First-principles data

Calculations on ordered CuIn0.25Ga0.25Al0.5S2 in Amm2 with revM06 (remark: doubtful: it includes the strain energy of another functional's geometry) yield an energy of mixing from Cu2InAlS4 and Cu2GaAlS4 in the I-42m structure of 4.956 meV/atom.